DFT results

According to r2SCAN shifted to the HSE06 gap with spin–orbit coupling, defect chalcopyrite HgIn2Te4 in I-4 has a real part of the refractive index at 589 nm with the electric field perpendicular to c of 3.94 and a refractive index along the c axis at 589 nm of 4.03.
At the r2SCAN+rVV10 shifted to the HSE06 gap level, C8H12Br4 in P21/c shows a refractive index at 589 nm for light polarized along b of 1.73, a refractive index at 589 nm in a direction 24° from the a axis of 1.78 and an index of refraction at 589 nm for light polarized 52° from the c-axis of 1.81.
At the r2SCAN+rVV10 shifted to the HSE06 gap level, BaSrTe3Zn in Pnma shows an a-axis refractive index at 589 nm of 2.87, a refractive index at 589 nm for light polarized along b of 2.88 and a refractive index along the c axis at 589 nm of 2.85.
At the r2SCAN+rVV10 shifted to the HSE06 gap level, Ba2GaLaSe5 in Cmc2_1 shows an a-axis refractive index at 589 nm of 2.70, a refractive index at 589 nm for light polarized along b of 2.57 and a refractive index along the c axis at 589 nm of 2.72.
At the r2SCAN shifted to the HSE06 gap level, Ca2GeMg2Si in P4mm shows a real part of the refractive index at 589 nm with the electric field perpendicular to c of 5.33 and a refractive index along the c axis at 589 nm of 5.64.
According to r2SCAN+rVV10 shifted to the HSE06 gap, GdBiI6 in C2 has a refractive index at 589 nm normal to the ab plane of 2.33, an a-axis refractive index at 589 nm of 2.38 and a refractive index at 589 nm for light polarized along b of 2.38.
At the r2SCAN+rVV10 shifted to the HSE06 gap level, Na3TlPa2Te6 in C2/m shows an index of refraction at 589 nm for light polarized 35° from the c-axis of 2.74, a 589 nm refractive index along an indicatrix axis inclined at 7° to b of 3.04 and a refractive index at 589 nm in a direction 46° from the a axis of 3.19.
At the r2SCAN+rVV10 shifted to the HSE06 gap level, CsNaMoS4 in P21/m shows an index of refraction at 589 nm for light polarized 47° from the c-axis of 2.62, a refractive index at 589 nm in a direction 26° from the a axis of 2.70 and a refractive index at 589 nm for light polarized along b of 2.75.
According to r2SCAN shifted to the HSE06 gap, Li4PmDy3Se8 in R-3m has a real part of the refractive index at 589 nm with the electric field perpendicular to c of 2.72 and a refractive index along the c axis at 589 nm of 2.57.
According to r2SCAN shifted to the HSE06 gap with spin–orbit coupling, Li4CuAt5 in R3m has a real part of the refractive index at 589 nm with the electric field perpendicular to c of 2.31 and a refractive index along the c axis at 589 nm of 2.09.
According to r2SCAN shifted to the HSE06 gap, ZnGa2S4 in I-42m has a real part of the refractive index at 589 nm with the electric field perpendicular to c of 2.43 and a refractive index along the c axis at 589 nm of 2.45.
At the r2SCAN+rVV10 shifted to the HSE06 gap level, Cu2K2Se4Th in C2/m shows a refractive index at 589 nm normal to the ab plane of 2.56, a refractive index at 589 nm for light polarized along b of 2.74 and an a-axis refractive index at 589 nm of 2.88.